When SrPtGaSn2 [Fmm2] is calculated with HSE06, the computed band-gap energy is 0.00 eV.
We ran HSE06 on CuSbS [Pnma] and found that its computed band-gap energy is 0.72 eV.